Relaxed structures from a DFT study of Al(iPr-amd)Cl adsorbed on Al/Cu-terminated η2-CuAl(001) (axes b < c < a)

They can include metastable forms and reference structures, such as a clean host or a free molecule. Learned potentials proposed many of the starting structures, and made any amorphous part.

A slab (Al73C8ClCu66H17N2), relaxed in rev-vdW-DF2 with the first 96 atoms held:
167
Lattice="12.7364 0 0 -3.9308 11.6078 0 0 0 30" pbc="T T F"
Al 2.988 1.012 6
Al 9.356 1.012 6
Cu 0.957 2.48 6.026
Cu 7.325 2.48 6.026
Al 1.677 4.881 6
Al 8.045 4.881 6
Cu -0.354 6.35 6.026
Cu 6.015 6.35 6.026
Al 0.367 8.75 6
Al 6.735 8.75 6
Cu -1.664 10.219 6.026
Cu 4.704 10.219 6.026
Al 0.236 0.08 6.053
Al 6.604 0.08 6.053
Al -1.074 3.949 6.053
Al 5.294 3.949 6.053
Al -2.385 7.819 6.053
Al 3.984 7.819 6.053
Cu 3.058 3.192 7.314
Cu 9.426 3.192 7.314
Cu 1.748 7.061 7.314
Cu 8.116 7.061 7.314
Cu 0.438 10.931 7.314
Cu 6.806 10.931 7.314
Cu 5.284 1.789 7.399
Cu 11.652 1.789 7.399
Cu 3.973 5.659 7.399
Cu 10.341 5.659 7.399
Cu 2.663 9.528 7.399
Cu 9.031 9.528 7.399
Al 0.909 2.464 8.638
Al 7.277 2.464 8.638
Al -0.401 6.334 8.638
Al 5.967 6.334 8.638
Al -1.711 10.203 8.638
Al 4.657 10.203 8.638
Al 3.487 1.181 8.86
Al 9.855 1.181 8.86
Al 2.177 5.05 8.86
Al 8.545 5.05 8.86
Al 0.866 8.919 8.86
Al 7.235 8.919 8.86
Al 4.754 3.767 9.083
Al 11.123 3.767 9.083
Al 3.444 7.636 9.083
Al 9.812 7.636 9.083
Al 2.134 11.505 9.083
Al 8.502 11.505 9.083
Cu 1.69 0.572 10.321
Cu 8.059 0.572 10.321
Cu 0.38 4.442 10.321
Cu 6.748 4.442 10.321
Cu -0.93 8.311 10.321
Cu 5.438 8.311 10.321
Cu 2.605 3.039 10.406
Cu 8.974 3.039 10.406
Cu 1.295 6.908 10.406
Cu 7.663 6.908 10.406
Cu -0.015 10.777 10.406
Cu 6.353 10.777 10.406
Al 3.986 1.35 11.72
Al 10.354 1.35 11.72
Al 0.37 2.282 11.668
Al 6.738 2.282 11.668
Cu 4.707 3.75 11.694
Cu 11.075 3.75 11.694
Al 2.676 5.219 11.72
Al 9.044 5.219 11.72
Al -0.941 6.151 11.668
Al 5.427 6.151 11.668
Cu 3.397 7.62 11.694
Cu 9.765 7.62 11.694
Al 1.366 9.088 11.72
Al 7.734 9.088 11.72
Al -2.251 10.02 11.668
Al 4.117 10.02 11.668
Cu 2.086 11.489 11.694
Cu 8.455 11.489 11.694
Cu 1.75 0.593 12.982
Cu 8.119 0.593 12.982
Cu 0.44 4.462 12.982
Cu 6.808 4.462 12.982
Cu -0.87 8.331 12.982
Cu 5.498 8.331 12.982
Cu 2.666 3.059 13.067
Cu 9.034 3.059 13.067
Cu 1.355 6.928 13.067
Cu 7.723 6.928 13.067
Cu 0.045 10.798 13.067
Cu 6.413 10.798 13.067
Al 4.659 3.734 14.305
Al 11.028 3.734 14.305
Al 3.349 7.604 14.305
Al 9.717 7.604 14.305
Al 2.039 11.473 14.305
Al 8.407 11.473 14.305
Al 0.841 2.44 14.544
Al 4.604 10.18 14.546
Al 7.208 2.443 14.555
Al -0.412 6.292 14.58
Al 5.898 6.31 14.553
Al -1.743 10.229 14.582
Al 0.851 8.913 14.715
Al 3.417 1.193 14.773
Al 9.784 1.161 14.778
Al 2.126 4.997 14.773
Al 8.482 5.038 14.76
Al 7.181 8.888 14.759
Cu -1.336 8.172 15.984
Cu 2.829 9.58 16.042
Cu 5.424 1.827 16.1
Cu 11.805 1.84 16.078
Cu 4.105 5.714 16.094
Cu 10.477 5.758 16.053
Cu 9.202 9.529 16.054
Cu 1.215 0.362 16.208
Cu 7.577 0.409 16.194
Cu -0.125 4.318 16.207
Cu 6.267 4.292 16.19
Cu 4.972 8.136 16.186
Al 3.93 3.489 17.126
Al 10.331 3.52 17.09
Al 7.724 11.216 17.091
Al 2.612 7.377 17.168
Cu 0.713 8.864 17.191
Al 1.311 11.197 17.169
Cu 3.291 1.049 17.286
Cu 9.693 1.123 17.293
Al 1.313 2.601 17.288
Al 7.703 2.631 17.322
Cu 1.94 5.035 17.286
Cu 8.412 5.049 17.268
Al 6.486 6.508 17.294
Cu 7.131 8.837 17.266
Al 5.092 10.324 17.319
Al -0.233 6.51 17.577
Al 9.367 7.482 17.554
Al -1.474 10.159 17.577
C -2.299 7.84 19.328
H -1.092 4.09 19.382
N -0.971 6.995 19.393
N -1.767 9.323 19.394
H -3.655 11.543 19.388
Al 0.067 8.651 19.452
H 2.642 0.425 19.819
H 10.086 4.832 19.834
H 1.076 5.152 19.818
H 8.315 9.991 19.819
C 11.118 4.661 20.169
C 9.018 10.76 20.166
H 9.172 6.479 20.431
H 8.603 8.136 20.435
C -0.85 5.951 20.472
C 9.51 7.521 20.496
C -2.318 10.22 20.472
C 0.617 5.59 20.721
C -1.387 11.408 20.723
H 1.216 6.454 21.034
H -0.385 11.098 21.045
H 11.086 4.021 21.064
H 8.591 11.233 21.064
Cl 1.239 9.058 21.214
H -1.242 6.385 21.405
H -2.361 9.635 21.404
H 2.113 0.434 21.513
H 0.671 4.831 21.516
H 9.95 7.67 21.496

A slab (Al73C8ClCu66H17N2), relaxed in rev-vdW-DF2 with the first 96 atoms held:
167
Lattice="12.7364 0 0 -3.9308 11.6078 0 0 0 30" pbc="T T F"
Al 2.988 1.012 6
Al 9.356 1.012 6
Cu 0.957 2.48 6.026
Cu 7.325 2.48 6.026
Al 1.677 4.881 6
Al 8.045 4.881 6
Cu -0.354 6.35 6.026
Cu 6.015 6.35 6.026
Al 0.367 8.75 6
Al 6.735 8.75 6
Cu -1.664 10.219 6.026
Cu 4.704 10.219 6.026
Al 0.236 0.08 6.053
Al 6.604 0.08 6.053
Al -1.074 3.949 6.053
Al 5.294 3.949 6.053
Al -2.385 7.819 6.053
Al 3.984 7.819 6.053
Cu 3.058 3.192 7.314
Cu 9.426 3.192 7.314
Cu 1.748 7.061 7.314
Cu 8.116 7.061 7.314
Cu 0.438 10.931 7.314
Cu 6.806 10.931 7.314
Cu 5.284 1.789 7.399
Cu 11.652 1.789 7.399
Cu 3.973 5.659 7.399
Cu 10.341 5.659 7.399
Cu 2.663 9.528 7.399
Cu 9.031 9.528 7.399
Al 0.909 2.464 8.638
Al 7.277 2.464 8.638
Al -0.401 6.334 8.638
Al 5.967 6.334 8.638
Al -1.711 10.203 8.638
Al 4.657 10.203 8.638
Al 3.487 1.181 8.86
Al 9.855 1.181 8.86
Al 2.177 5.05 8.86
Al 8.545 5.05 8.86
Al 0.866 8.919 8.86
Al 7.235 8.919 8.86
Al 4.754 3.767 9.083
Al 11.123 3.767 9.083
Al 3.444 7.636 9.083
Al 9.812 7.636 9.083
Al 2.134 11.505 9.083
Al 8.502 11.505 9.083
Cu 1.69 0.572 10.321
Cu 8.059 0.572 10.321
Cu 0.38 4.442 10.321
Cu 6.748 4.442 10.321
Cu -0.93 8.311 10.321
Cu 5.438 8.311 10.321
Cu 2.605 3.039 10.406
Cu 8.974 3.039 10.406
Cu 1.295 6.908 10.406
Cu 7.663 6.908 10.406
Cu -0.015 10.777 10.406
Cu 6.353 10.777 10.406
Al 3.986 1.35 11.72
Al 10.354 1.35 11.72
Al 0.37 2.282 11.668
Al 6.738 2.282 11.668
Cu 4.707 3.75 11.694
Cu 11.075 3.75 11.694
Al 2.676 5.219 11.72
Al 9.044 5.219 11.72
Al -0.941 6.151 11.668
Al 5.427 6.151 11.668
Cu 3.397 7.62 11.694
Cu 9.765 7.62 11.694
Al 1.366 9.088 11.72
Al 7.734 9.088 11.72
Al -2.251 10.02 11.668
Al 4.117 10.02 11.668
Cu 2.086 11.489 11.694
Cu 8.455 11.489 11.694
Cu 1.75 0.593 12.982
Cu 8.119 0.593 12.982
Cu 0.44 4.462 12.982
Cu 6.808 4.462 12.982
Cu -0.87 8.331 12.982
Cu 5.498 8.331 12.982
Cu 2.666 3.059 13.067
Cu 9.034 3.059 13.067
Cu 1.355 6.928 13.067
Cu 7.723 6.928 13.067
Cu 0.045 10.798 13.067
Cu 6.413 10.798 13.067
Al 4.659 3.734 14.305
Al 11.028 3.734 14.305
Al 3.349 7.604 14.305
Al 9.717 7.604 14.305
Al 2.039 11.473 14.305
Al 8.407 11.473 14.305
Al -0.462 6.31 14.549
Al 5.907 6.306 14.544
Al -1.771 10.183 14.549
Al 4.583 10.167 14.524
Al 0.856 2.443 14.557
Al 7.243 2.463 14.587
Al 9.797 1.131 14.783
Al 3.434 1.158 14.777
Al 2.101 5.034 14.783
Al 8.475 5.059 14.764
Al 0.805 8.899 14.78
Al 7.166 8.897 14.775
Cu 5.458 1.843 16.123
Cu 11.796 1.835 16.061
Cu 4.117 5.714 16.076
Cu 10.488 5.709 16.076
Cu 2.824 9.579 16.093
Cu 9.179 9.578 16.076
Cu 1.205 0.404 16.176
Cu 7.572 0.432 16.165
Cu -0.115 4.271 16.186
Cu 6.27 4.267 16.19
Cu -1.404 8.149 16.166
Cu 4.967 8.145 16.166
Al 3.917 3.49 17.062
Al 10.262 3.474 17.089
Al 1.344 11.224 17.127
Al 2.671 7.369 17.165
Al 9.043 7.374 17.151
Al 7.74 11.247 17.189
Cu 3.307 1.108 17.28
Cu 9.691 1.104 17.291
Al 1.303 2.592 17.341
Cu 1.989 4.995 17.3
Cu 8.368 4.998 17.275
Al 0 6.47 17.329
Al 6.387 6.478 17.306
Cu 0.698 8.852 17.294
Cu 7.075 8.867 17.288
Al -1.307 10.331 17.332
Al 5.082 10.326 17.304
Al 7.61 2.626 17.565
H 5.334 3.981 19.261
H 5.534 1.391 19.368
Al 8.892 0.901 19.467
H -0.945 3.137 19.612
N 7.383 2.257 19.664
H 10.837 4.58 20.043
C 5.967 2.066 20.128
H 4.051 3.058 20.093
C 5.115 3.338 20.13
H 7.484 4.971 20.194
C 8.248 3.004 20.487
C 11.408 3.734 20.455
Cl 4.628 10.649 20.533
N 9.368 2.352 20.678
H 11.7 1.043 21.046
H 5.262 3.943 21.036
H -0.463 4.136 21.002
C 7.946 4.375 20.996
H 8.853 4.886 21.337
C 10.555 2.858 21.375
H 6.428 0.403 21.471
C 5.904 1.367 21.485
H 4.851 1.186 21.75
H 7.237 4.329 21.838
C 11.346 1.657 21.891
H 10.216 3.458 22.238
H 6.345 1.992 22.279
H 10.73 1.022 22.542
H -0.511 1.996 22.456

A slab (Al73C8ClCu66H17N2), relaxed in rev-vdW-DF2 with the first 96 atoms held:
167
Lattice="12.7364 0 0 -3.9308 11.6078 0 0 0 30" pbc="T T F"
Al 2.988 1.012 6
Al 9.356 1.012 6
Cu 0.957 2.48 6.026
Cu 7.325 2.48 6.026
Al 1.677 4.881 6
Al 8.045 4.881 6
Cu -0.354 6.35 6.026
Cu 6.015 6.35 6.026
Al 0.367 8.75 6
Al 6.735 8.75 6
Cu -1.664 10.219 6.026
Cu 4.704 10.219 6.026
Al 0.236 0.08 6.053
Al 6.604 0.08 6.053
Al -1.074 3.949 6.053
Al 5.294 3.949 6.053
Al -2.385 7.819 6.053
Al 3.984 7.819 6.053
Cu 3.058 3.192 7.314
Cu 9.426 3.192 7.314
Cu 1.748 7.061 7.314
Cu 8.116 7.061 7.314
Cu 0.438 10.931 7.314
Cu 6.806 10.931 7.314
Cu 5.284 1.789 7.399
Cu 11.652 1.789 7.399
Cu 3.973 5.659 7.399
Cu 10.341 5.659 7.399
Cu 2.663 9.528 7.399
Cu 9.031 9.528 7.399
Al 0.909 2.464 8.638
Al 7.277 2.464 8.638
Al -0.401 6.334 8.638
Al 5.967 6.334 8.638
Al -1.711 10.203 8.638
Al 4.657 10.203 8.638
Al 3.487 1.181 8.86
Al 9.855 1.181 8.86
Al 2.177 5.05 8.86
Al 8.545 5.05 8.86
Al 0.866 8.919 8.86
Al 7.235 8.919 8.86
Al 4.754 3.767 9.083
Al 11.123 3.767 9.083
Al 3.444 7.636 9.083
Al 9.812 7.636 9.083
Al 2.134 11.505 9.083
Al 8.502 11.505 9.083
Cu 1.69 0.572 10.321
Cu 8.059 0.572 10.321
Cu 0.38 4.442 10.321
Cu 6.748 4.442 10.321
Cu -0.93 8.311 10.321
Cu 5.438 8.311 10.321
Cu 2.605 3.039 10.406
Cu 8.974 3.039 10.406
Cu 1.295 6.908 10.406
Cu 7.663 6.908 10.406
Cu -0.015 10.777 10.406
Cu 6.353 10.777 10.406
Al 3.986 1.35 11.72
Al 10.354 1.35 11.72
Al 0.37 2.282 11.668
Al 6.738 2.282 11.668
Cu 4.707 3.75 11.694
Cu 11.075 3.75 11.694
Al 2.676 5.219 11.72
Al 9.044 5.219 11.72
Al -0.941 6.151 11.668
Al 5.427 6.151 11.668
Cu 3.397 7.62 11.694
Cu 9.765 7.62 11.694
Al 1.366 9.088 11.72
Al 7.734 9.088 11.72
Al -2.251 10.02 11.668
Al 4.117 10.02 11.668
Cu 2.086 11.489 11.694
Cu 8.455 11.489 11.694
Cu 1.75 0.593 12.982
Cu 8.119 0.593 12.982
Cu 0.44 4.462 12.982
Cu 6.808 4.462 12.982
Cu -0.87 8.331 12.982
Cu 5.498 8.331 12.982
Cu 2.666 3.059 13.067
Cu 9.034 3.059 13.067
Cu 1.355 6.928 13.067
Cu 7.723 6.928 13.067
Cu 0.045 10.798 13.067
Cu 6.413 10.798 13.067
Al 4.659 3.734 14.305
Al 11.028 3.734 14.305
Al 3.349 7.604 14.305
Al 9.717 7.604 14.305
Al 2.039 11.473 14.305
Al 8.407 11.473 14.305
Al 0.855 2.443 14.549
Al 5.893 6.307 14.537
Al -1.782 10.179 14.549
Al 7.253 2.495 14.583
Al -0.474 6.309 14.551
Al 4.658 10.165 14.589
Al 9.843 1.175 14.704
Al 3.433 1.15 14.754
Al 2.105 5.033 14.781
Al 8.473 5.069 14.777
Al 0.801 8.9 14.77
Al 7.186 8.865 14.773
Cu 7.649 0.435 15.972
Cu 5.452 1.811 16.039
Cu 11.813 1.835 16.05
Cu 2.803 9.617 16.05
Cu 4.126 5.714 16.079
Cu 10.485 5.693 16.103
Cu 9.166 9.585 16.092
Cu 1.225 0.399 16.185
Cu 6.276 4.238 16.204
Cu -0.103 4.275 16.2
Cu -1.404 8.162 16.193
Cu 4.938 8.185 16.207
Al 3.981 3.485 17.099
Al 2.679 7.396 17.14
Al 8.999 7.363 17.134
Cu 9.68 1.101 17.17
Al 10.29 3.445 17.165
Al 7.669 11.242 17.176
Cu 3.383 1.109 17.256
Al 1.345 2.587 17.322
Cu 8.354 4.921 17.294
Cu 2.017 4.995 17.295
Al 0.035 6.503 17.314
Al 6.388 6.471 17.272
Cu 0.749 8.918 17.286
Cu 7.005 8.909 17.283
Al -1.178 10.383 17.28
Al 1.695 11.372 17.495
Al 7.516 2.437 17.584
Al 4.782 10.355 17.606
C 6.654 0.14 19.288
Al 9.045 0.868 19.426
N 7.221 1.595 19.401
H 5.478 3.897 19.437
H 4.818 8.16 19.425
N 4.009 10.864 19.429
H 4.597 2.404 19.863
H 7.893 4.214 19.953
H 4.685 0.44 20.12
C 5.355 3.118 20.211
H 6.041 9.169 20.239
H 1.298 10.388 20.172
C 5.023 8.754 20.328
C 1.638 11.425 20.317
C 6.708 2.469 20.512
H 2.998 9.365 20.513
C 3.987 9.852 20.543
C 7.72 3.571 20.834
Cl 10.479 1.198 20.995
H 4.965 3.614 21.113
H 8.686 3.17 21.167
H 5.014 8.069 21.191
H 6.604 1.838 21.412
H 1.905 11.544 21.378
H 7.322 4.211 21.636
C 4.21 10.455 21.94
H 5.282 10.601 22.13
H 3.722 11.428 22.079
H 3.816 9.768 22.705

A slab (Al73C8ClCu66H17N2), relaxed in rev-vdW-DF2 with the first 96 atoms held:
167
Lattice="12.7364 0 0 -3.9308 11.6078 0 0 0 30" pbc="T T F"
Al 2.988 1.012 6
Al 9.356 1.012 6
Cu 0.957 2.48 6.026
Cu 7.325 2.48 6.026
Al 1.677 4.881 6
Al 8.045 4.881 6
Cu -0.354 6.35 6.026
Cu 6.015 6.35 6.026
Al 0.367 8.75 6
Al 6.735 8.75 6
Cu -1.664 10.219 6.026
Cu 4.704 10.219 6.026
Al 0.236 0.08 6.053
Al 6.604 0.08 6.053
Al -1.074 3.949 6.053
Al 5.294 3.949 6.053
Al -2.385 7.819 6.053
Al 3.984 7.819 6.053
Cu 3.058 3.192 7.314
Cu 9.426 3.192 7.314
Cu 1.748 7.061 7.314
Cu 8.116 7.061 7.314
Cu 0.438 10.931 7.314
Cu 6.806 10.931 7.314
Cu 5.284 1.789 7.399
Cu 11.652 1.789 7.399
Cu 3.973 5.659 7.399
Cu 10.341 5.659 7.399
Cu 2.663 9.528 7.399
Cu 9.031 9.528 7.399
Al 0.909 2.464 8.638
Al 7.277 2.464 8.638
Al -0.401 6.334 8.638
Al 5.967 6.334 8.638
Al -1.711 10.203 8.638
Al 4.657 10.203 8.638
Al 3.487 1.181 8.86
Al 9.855 1.181 8.86
Al 2.177 5.05 8.86
Al 8.545 5.05 8.86
Al 0.866 8.919 8.86
Al 7.235 8.919 8.86
Al 4.754 3.767 9.083
Al 11.123 3.767 9.083
Al 3.444 7.636 9.083
Al 9.812 7.636 9.083
Al 2.134 11.505 9.083
Al 8.502 11.505 9.083
Cu 1.69 0.572 10.321
Cu 8.059 0.572 10.321
Cu 0.38 4.442 10.321
Cu 6.748 4.442 10.321
Cu -0.93 8.311 10.321
Cu 5.438 8.311 10.321
Cu 2.605 3.039 10.406
Cu 8.974 3.039 10.406
Cu 1.295 6.908 10.406
Cu 7.663 6.908 10.406
Cu -0.015 10.777 10.406
Cu 6.353 10.777 10.406
Al 3.986 1.35 11.72
Al 10.354 1.35 11.72
Al 0.37 2.282 11.668
Al 6.738 2.282 11.668
Cu 4.707 3.75 11.694
Cu 11.075 3.75 11.694
Al 2.676 5.219 11.72
Al 9.044 5.219 11.72
Al -0.941 6.151 11.668
Al 5.427 6.151 11.668
Cu 3.397 7.62 11.694
Cu 9.765 7.62 11.694
Al 1.366 9.088 11.72
Al 7.734 9.088 11.72
Al -2.251 10.02 11.668
Al 4.117 10.02 11.668
Cu 2.086 11.489 11.694
Cu 8.455 11.489 11.694
Cu 1.75 0.593 12.982
Cu 8.119 0.593 12.982
Cu 0.44 4.462 12.982
Cu 6.808 4.462 12.982
Cu -0.87 8.331 12.982
Cu 5.498 8.331 12.982
Cu 2.666 3.059 13.067
Cu 9.034 3.059 13.067
Cu 1.355 6.928 13.067
Cu 7.723 6.928 13.067
Cu 0.045 10.798 13.067
Cu 6.413 10.798 13.067
Al 4.659 3.734 14.305
Al 11.028 3.734 14.305
Al 3.349 7.604 14.305
Al 9.717 7.604 14.305
Al 2.039 11.473 14.305
Al 8.407 11.473 14.305
Al -0.465 6.302 14.537
Al -1.796 10.162 14.506
Al 4.594 10.181 14.549
Al 7.227 2.445 14.554
Al 0.875 2.466 14.586
Al 5.908 6.308 14.551
Al 3.429 1.132 14.787
Al 9.794 1.157 14.784
Al 8.473 5.032 14.782
Al 2.112 5.056 14.757
Al 0.791 8.9 14.786
Al 7.171 8.9 14.776
Cu 5.432 1.835 16.043
Cu 11.813 1.839 16.105
Cu 4.123 5.698 16.077
Cu 10.492 5.706 16.075
Cu 2.811 9.573 16.08
Cu 9.191 9.579 16.08
Cu 1.208 0.441 16.169
Cu 7.578 0.407 16.181
Cu -0.093 4.252 16.197
Cu 6.261 4.268 16.189
Cu -1.4 8.144 16.168
Cu 4.963 8.143 16.17
Al 10.3 3.487 17.094
Al 2.676 7.358 17.149
Al 9.028 7.36 17.134
Al 7.713 11.229 17.114
Al 3.947 3.477 17.156
Al -1.252 10.36 17.235
Al 1.391 11.258 17.196
Cu 3.331 1.117 17.301
Cu 9.677 1.114 17.3
Cu 2.01 4.96 17.259
Cu 8.365 4.988 17.299
Al 0.038 6.475 17.278
Al 6.367 6.465 17.337
Cu 0.712 8.867 17.307
Cu 7.066 8.854 17.29
Al 5.063 10.332 17.332
Al 7.661 2.59 17.355
Al 1.211 2.569 17.581
H -0.996 4.082 19.223
Al 2.985 1.493 19.573
H -2.248 9.379 19.576
N 1.141 2.43 19.677
H 1.466 4.463 19.747
H 11.314 1.445 19.948
H 8.818 9.905 19.883
C -0.598 4.225 20.24
C 0.671 1.281 20.343
C 0.853 3.757 20.34
C -2.97 9.638 20.37
N 1.644 0.428 20.54
H -0.644 5.304 20.455
C 11.982 1.081 20.744
H 11.759 0.025 20.936
Cl 4.49 2.17 20.964
H 11.474 3.716 20.951
H 9.599 8.732 20.974
H -0.33 10.212 20.986
C -2.415 10.755 21.253
H 11.756 1.652 21.659
C 1.34 3.792 21.788
C -1.041 10.385 21.81
H 2.404 3.536 21.868
H -3.108 10.919 22.097
H 1.198 4.806 22.191
H 0.766 3.101 22.428
H -1.112 9.459 22.397
H -0.639 11.182 22.45
